First-principles data

Formula; System; Functional; Remark; Result
a-Ga-Zn-O (Ga:Zn = 1:5) containing an Cl_i defect; site where it relaxes to chloride at q = -1, with Cl–Zn bonds of 2.25 and 2.62 Å, Fermi level at the CBM, referenced to ½Cl2; HSE06 (relaxed in HSE06); "a learned potential made the glass; not checked against measurements; one site in one model"; formation energy (charge -1) -1.52 eV
CH3C(C)CH2 on the (111) surface of rhodium; -; rev-vdW-DF2; this method missed its lab check; formation energy (against CH4(g) and H2(g)) 2.93 eV
TiCp adsorbed on Si-terminated TiSi(210) (axes b < c < a); -; RPBE//rev-vdW-DF2; the same calculation in rev-vdW-DF2 missed its lab check; formation energy (against Ti(s), CH4(g) and H2(g)) 5.50 eV
SiH on the (111) surface of iridium; -; r²SCAN+rVV10//rev-vdW-DF2; the same calculation in rev-vdW-DF2 missed its lab check; formation energy (against SiH4(g) and H2(g)) -2.34 eV
Al(C2H5)Cl(ads) on Al3Ta(110) with Al termination; -; optB88-vdW//rev-vdW-DF2; the same calculation in rev-vdW-DF2 missed its lab check; formation energy (against Al(s), CH4(g), HCl(g) and H2(g)) -0.90 eV
CH3NH on Si-terminated MnP-type RhSi(011), axes b < a < c; -; optB88-vdW//rev-vdW-DF2; the same calculation in rev-vdW-DF2 missed its lab check; formation energy (against CH4(g), NH3(g) and H2(g)) -0.12 eV
O vacancy in the near-interface region of SiO2 on strained Si0.75Ge0.25(110) (matched to Si); in a-SiO2, 0.6 Å from interface 2, site bonded to 2 Si, E_F at the Si0.75Ge0.25 VBM, referenced to molecular O2; HSE06; "one site in one model; not checked against measurements"; "formation energy (charge +1) 7.20 eV; formation energy (charge 0) 4.41 eV"
SiIOH adsorbed on the Si-terminated (10-11) surface of hexagonal MoSi2; -; r²SCAN+rVV10//rev-vdW-DF2; the same calculation in rev-vdW-DF2 missed its lab check; formation energy (against H2O(g), SiH4(g), HI(g) and H2(g)) -2.82 eV
SiHI2 on the Co/Si-terminated (110) surface of CoSi2; -; optB88-vdW//rev-vdW-DF2; "the same calculation in rev-vdW-DF2 missed its lab check; some starts fell apart, so it may be short-lived"; formation energy (against HI(g), SiH4(g) and H2(g)) -2.94 eV
interstitial O in amorphous In-Zn oxide (In:Zn = 1:2); at a site where it rests at charge 0 as a peroxide ion, with O bonded to Zn at 2.04 Å, Zn at 2.05 Å, Zn at 2.11 Å, and O bonded to Zn at 2.01 Å, Zn at 2.02 Å, Fermi level at the conduction band minimum, against ½O2; r²SCAN; "a learned potential made the glass; not checked against measurements, and a related check on crystals missed; a single hole may be bound too weakly; one site in one model"; formation energy (charge -1) 0.28 eV
nitrogen substituting for oxygen in amorphous InGaZnO4; at an O site originally bonded to Ga at 1.93 Å, Zn at 1.95 Å, Ga at 1.97 Å, Fermi level at the conduction band minimum, against ½N2 and ½O2; HISS; "a learned potential made the glass; not checked against measurements, and a related check on crystals missed; one site in one model; includes a lasting rearrangement of the glass"; formation energy (charge +1) 5.85 eV
Ru(PF2)2(PF3) adsorbed on Ru(0001); -; optB88-vdW//rev-vdW-DF2; "the same calculation in rev-vdW-DF2 missed its lab check; a ligand is bound by another atom than usual"; formation energy (against Ru(s), HF(g), PH3(g) and H2(g)) -7.98 eV